Formula  Symmetry  Case  Theory  Density of states within about 0.2 eV of the Fermi level [states/eV per atom]
(100)-oriented tetragonal Hf6FeNi surface  I4/mmm, tetragonal  11.2 Å thick  DFT-r2SCAN  0.905